Computed values

PBEsol on r²SCAN+rVV10 geometries gives a free-standing (112) slab of tetragonal (P42/nmc) Hf0.5Zr0.5O2 with 8 cation layers (indices based on a 3.6 × 3.6 × 5.2 Å unit cell, alternating Hf/Zr layers, 1 NH substituted for O per 37 Å² on each side) (remark: not checked against measurements; it may have no barrier to the lower form; rough, as the bare film leaves this phase; only metastable) a surface functionalization energy per O replaced by NH (from the bare film, reactant NH3, byproduct H2O, negative if downhill) of 1.314 eV.
LDA on r²SCAN+rVV10 geometries predicts that an unsupported (001) nanosheet comprising 6 cationic layers of orthorhombic Pca21-ZrO2 (polarization along c, 1 Cl⁻ adsorbed on the positive surface and 1 H⁺ on the negative surface per 27 Å² cell) (remark: not checked against measurements; rough, as the bare film leaves this phase) has an E_ads per charge pair put on the faces of the bare film by taking up HCl (negative if favourable) of -2.556 eV.
HSE06 on r²SCAN+rVV10 geometries gives a free-standing (110) slab of tetragonal (P42/nmc) HfO2 with 2 cation layers (indexed with a = 3.6 Å, b = 3.6 Å, c = 5.2 Å, coverage of 2 H2O per 26 Å² on each surface) (remark: the same calculation in r2SCAN+rVV10 missed its lab check; the bare film was held to its symmetry) a ΔE_ads per H2O vs. the bare slab (exothermic if negative) of -2.381 eV.